Calculated properties

With HSE06+D3(BJ), we obtain for Sn3SeS5 (P3m1) (-0.75% biaxial strain in the (0001) plane) a lowest optical phonon at the zone centre (negative if imaginary) of 26.16 cm⁻¹.
With r2SCAN meta-GGA, we obtain for ordered Ta0.5Nb0.5SiC2 (#156) (-4.5% biaxial strain in the (10-10) plane, other dimensions held) a lowest optical phonon at the zone centre (negative if imaginary) of 57.86 cm⁻¹.
With r2SCAN+D3(BJ), we obtain for wurtzite boron monophosphide a lowest optical phonon at the zone centre (negative if imaginary) of 223.4 cm⁻¹, a mean electronic relative permittivity of 8.674, a long-wavelength refractive index (mean over directions) of 2.945 and a birefringence (extraordinary less ordinary index) of 0.085. Experiment gives BP (F-43m) a refractive index of 3 (at 632.8 nm, 298 K, Brewster angle). Experiment gives BP (zinc-blende, F-43m) an electronic permittivity of 8.2.
Calculations on PtPdTe3S (#156) with rev-vdW-DF2 yield a lowest optical phonon at the zone centre (negative if imaginary) of 38.62 cm⁻¹.
Calculations on kagome iron monogermanide with HSEsol yield a lowest optical phonon at the zone centre (negative if imaginary) of 103.0 cm⁻¹.
Calculations on LiMgN3O6 (#160) with r2SCAN meta-GGA yield a lowest optical phonon at the zone centre (negative if imaginary) of 100.1 cm⁻¹, a mean electronic relative permittivity of 2.594, a long-wavelength refractive index (mean over directions) of 1.611 and a birefringence (extraordinary less ordinary index) of 0.133.
With HSE06+D3(BJ), we obtain for ordered GaSe0.75S0.25 (#186) (+2.4% biaxial strain in the (0001) plane) a lowest optical phonon at the zone centre (negative if imaginary) of 15.36 cm⁻¹.
Calculations on RuCo5 (#65) with MACE-MPA-0 (machine-learned potential) yield a lowest optical phonon at the zone centre (negative if imaginary) of 136.0 cm⁻¹.
With EAM (force field), we obtain for Zr3Co (#63) (+1.5% shear strain between [010] and [001]) (remark: doubtful: it relaxed to a cell whose proportions differ from the given one's by over 8%) a lowest optical phonon at the zone centre (negative if imaginary) of 73.89 cm⁻¹.
Calculations on Ir5Ni (#123) (-1% biaxial strain in the (110) plane) with GGA-PBEsol yield a lowest optical phonon at the zone centre (negative if imaginary) of 82.23 cm⁻¹.
With GGA-PBEsol, we obtain for dolomite CaMgC2O6 a lowest optical phonon at the zone centre (negative if imaginary) of 148.9 cm⁻¹.
Calculations on AgCd2InS4 (#121) (at 3 GPa) with r2SCAN meta-GGA yield a lowest optical phonon at the zone centre (negative if imaginary) of 33.41 cm⁻¹.
Calculations on Zr3SSe5 (#156) (at 1 GPa) with GFN1-xTB (tight binding) (remark: doubtful: it relaxed to a cell whose proportions differ from the given one's by over 8%) yield a lowest optical phonon at the zone centre (negative if imaginary) of 21.62 cm⁻¹.
With r2SCAN meta-GGA, we obtain for ordered Sc2Hf0.5Ti0.5In3 (#139) (+2.25% biaxial strain in the (001) plane) a lowest optical phonon at the zone centre (negative if imaginary) of 66.08 cm⁻¹.
With PET-OMat-S (machine-learned potential), we obtain for beta-silver tetraiodocadmate (#121) a lowest optical phonon at the zone centre (negative if imaginary) of 28.51 cm⁻¹.
With r2SCAN meta-GGA, we obtain for Ni8Sn (#139) (-3% biaxial strain in the (001) plane) a lowest optical phonon at the zone centre (negative if imaginary) of 135.8 cm⁻¹.
With r2SCAN meta-GGA, we obtain for ZrCu2 (#11) (on the lattice of ZrGe2) a lowest optical phonon at the zone centre (negative if imaginary) of 34.76 cm⁻¹.
Calculations on SrAlSn3 (I4mm) with PET-OMAD-S (machine-learned potential) (remark: doubtful: this method may have relaxed the cell to another structure than the given one) yield a lowest optical phonon at the zone centre (negative if imaginary) of 49.31 cm⁻¹.
Calculations on ordered Sc0.5In0.25Al0.25N (#156) with GGA-PBEsol yield a lowest optical phonon at the zone centre (negative if imaginary) of 83.91 cm⁻¹, a mean electronic relative permittivity of 6.438, a long-wavelength refractive index (mean over directions) of 2.537 and a birefringence (extraordinary less ordinary index) of 0.067.
With EAM (force field), we obtain for TaNi5 (F-43m) (+2.4% uniaxial strain along [111]) a lowest optical phonon at the zone centre (negative if imaginary) of -40.58 cm⁻¹.
Calculations on HfTaPt10 (#12) (-3% biaxial strain in the (001) plane, other dimensions held) with GGA-PBEsol yield a lowest optical phonon at the zone centre (negative if imaginary) of 85.54 cm⁻¹.
With r2SCAN meta-GGA, we obtain for LuRh3B2 (P6/mmm) a lowest optical phonon at the zone centre (negative if imaginary) of 71.40 cm⁻¹, a resistivity from phonons at 300 K (in the basal plane) of 92.74 μΩ cm, a resistivity from phonons at 300 K (along c) of 16.39 μΩ cm, an electron-phonon coupling constant λ of 0.908 and an electrons' mean free path at 300 K of 4.435 nm.
Calculations on VPt3 (#221) (+1.5% uniaxial strain along [001]) with r2SCAN meta-GGA yield a lowest optical phonon at the zone centre (negative if imaginary) of 107.1 cm⁻¹.
With MACE-MPA-0 (machine-learned potential), we obtain for magnesium metaniobate (#12) a lowest optical phonon at the zone centre (negative if imaginary) of -98.26 cm⁻¹.
With GGA-PBEsol, we obtain for LiY2AuO2Te2 (#115) a lowest optical phonon at the zone centre (negative if imaginary) of 39.17 cm⁻¹.
With GGA-PBEsol, we obtain for In2Ga2NSb3 (#8) (at 3 GPa) a lowest optical phonon at the zone centre (negative if imaginary) of 29.99 cm⁻¹.
With rVV10, we obtain for ordered SnS1.25Te0.75 (#156) a lowest optical phonon at the zone centre (negative if imaginary) of 12.17 cm⁻¹.
Calculations on Zr2Au4ZnAl (#164) with PET-OMat-S (machine-learned potential) yield a lowest optical phonon at the zone centre (negative if imaginary) of 49.69 cm⁻¹.
Calculations on CsCl3 (#166) with r2SCAN meta-GGA yield a lowest optical phonon at the zone centre (negative if imaginary) of 67.68 cm⁻¹, a mean electronic relative permittivity of 3.152, a long-wavelength refractive index (mean over directions) of 1.775 and a birefringence (extraordinary less ordinary index) of 0.616.
With PET-OMat-S (machine-learned potential), we obtain for BaPt3Si2 (#191) a lowest optical phonon at the zone centre (negative if imaginary) of -32.91 cm⁻¹.
Calculations on HfZn7 (#225) with PET-OMat-S (machine-learned potential) yield a lowest optical phonon at the zone centre (negative if imaginary) of -51.80 cm⁻¹.
Calculations on SrIn2P2 (#166) (on the lattice of CaIn2P2) with GGA-PBEsol yield a lowest optical phonon at the zone centre (negative if imaginary) of 63.52 cm⁻¹.